Calculated properties

We ran r²SCAN+rVV10 on PdAcSb (P6₃/mmc) and found that its R(450 nm) is 35 %, its R(550 nm) is 46 %, its R(633 nm) is 50 % and its R(650 nm) is 51 %.
When η-Cu₂Ti₄O is calculated with r²SCAN, the R(450 nm) is 54 %, the R(550 nm) is 51 %, the R(633 nm) is 51 % and the R(650 nm) is 51 %.